r²SCAN run on GaMn5 (Cmmm, no. 65), (111) surface plane finished: electron work function = 3.81 eV
GGA-PBEsol run on Ti4SiN3 (P63/mmc), (10-12) surface finished: electron work function = 3.41 eV